First-principles data

MnZnF2Cl2 [Cmmm], (100) surface, 13.6 Å film / GGA-PBEsol / conduction band minimum below the vacuum level 5.37 eV
In2AlPAs2 [P3m1], (11-20) surface, 4.2 Å film / revPBE / conduction band minimum below the vacuum level 3.46 eV
monoclinic ZrO2(001) [P2_1/c, no. 14], 8.0 Å film / PBE0@PBE / conduction band minimum below the vacuum level 2.16 eV [expt.: ZrO2 (phase not stated): electron affinity = 2.07 eV]
orthorhombic SiGeO4(100) [Cmmm, no. 65], 6.1 Å film / GGA-PBEsol / conduction band minimum below the vacuum level 5.31 eV
rock-salt PbTe(001), 16.1 Å film / GGA-PBEsol / conduction band minimum below the vacuum level 3.83 eV [expt.: PbTe (Fm-3m): electron affinity = 4.6 eV]
trigonal BeCdHgSe3(11-20) [P3m1, no. 156], 6.1 Å film / DFT-LDA / conduction band minimum below the vacuum level 4.49 eV
trigonal InGaSSe [P-3m1, no. 164], freestanding sheet, 3 layers / PBE+D3(BJ) / conduction band minimum below the vacuum level 4.70 eV
trigonal CdHgZnSe3(11-20) [P3m1, no. 156], 6.3 Å film / GGA-PBE / conduction band minimum below the vacuum level 4.20 eV
hexagonal MgCd2Se3(10-10) [P6_3mc, no. 186], 3.8 Å film / GGA-PBE / conduction band minimum below the vacuum level 3.71 eV
rhombohedral BiSbSe2Te [R3m, no. 160], freestanding sheet, 2 layers / r²SCAN+D3(BJ) / conduction band minimum below the vacuum level 4.67 eV
rhombohedral In4NP3(11-20) [R3m, no. 160], 6.1 Å film / GGA-PBE / conduction band minimum below the vacuum level 4.45 eV
tetragonal GaAl2P3(100) [I-4m2, no. 119], 7.8 Å film / DFT-LDA / conduction band minimum below the vacuum level 4.52 eV
TiSn2S6 [C2/m], sheet, 2 layers / GGA-PBEsol / conduction band minimum below the vacuum level 5.94 eV
zinc-blende GaP(110) [F-43m, no. 216], 9.6 Å film / GGA-PBEsol / conduction band minimum below the vacuum level 4.46 eV [expt.: electron affinity = 3.45 eV (single crystal, (110) face, cleaved surface, approximate preliminary value, photoemission)]
trirutile CoTa2O6(001), 9.0 Å film / HSE / conduction band minimum below the vacuum level 3.88 eV
rhombohedral Rh2S3(0001) [R-3c, no. 167], 5.3 Å film / LAK / conduction band minimum below the vacuum level 5.02 eV
orthorhombic LiC(010) [Immm, no. 71], 12.1 Å film / HSE06@PBE / conduction band minimum below the vacuum level 3.18 eV
PbSnO2 [P4mm], sheet, 3 layers / DFT-LDA (remark: doubtful) / conduction band minimum below the vacuum level 2.42 eV
beta-Ge3N4(0001) [P6_3/m, no. 176], 4.6 Å film / DFT-LDA / conduction band minimum below the vacuum level 5.95 eV
rhombohedral Bi2Te2Se [R-3m, no. 166], freestanding sheet, 2 layers / DFT-LDA / conduction band minimum below the vacuum level 4.88 eV
trigonal ScInAlN3(11-20) [P3m1, no. 156], 6.3 Å film / GGA-PBE / conduction band minimum below the vacuum level 4.32 eV
rhombohedral AlP(0001) [R-3m, no. 166], 6.6 Å film / HSE / conduction band minimum below the vacuum level 3.10 eV
monoclinic InGaN2(010) [Cm, no. 8], 5.0 Å film / r²SCAN+D3(BJ) / conduction band minimum below the vacuum level 4.59 eV
GaAlN2, thin (11-20)-oriented layer, about 8 Å thick, with B for the outermost Ga / GGA-PBE / conduction band minimum below the vacuum level 3.06 eV